Simulation summary

crystal  space group  functional  shear modulus μ [GPa]  Young's modulus (Y) [GPa]
MgScZrN3  Imm2  r2SCAN  151  363
Li3CoMnAlMo2O8  C222  r²SCAN+U  88  222
FeCo2B  Cmcm  r2SCAN  125  316
MgGa2As2  R-3m  r²SCAN+rVV10  40  100
strontium aluminate (SrAl2O4)  P63  r2SCAN  46  118
BaCo2Ge2  I4/mmm  r2SCAN  36  90
MnFeIr  Imm2  r2SCAN  93  238
BaLaTiNbO6  P-43m  r2SCAN  85  220
KNiO2  C2/m  r2SCAN  66  166
DyCoGe  Pnma  r2SCAN  66  160
LaCu7O12  Im-3  r²SCAN+U  92  238
Ca2CuSb  Fm-3m  r²SCAN+rVV10  29.2  72.2
Ta2MoFe6  I41/amd  r2SCAN  111  279
Zn2CrO4  Fd-3m  r²SCAN+U  67  180
MgW3O8  C2/m  r²SCAN+U  99  257
NaCrP2S6  Fdd2  r2SCAN  14  34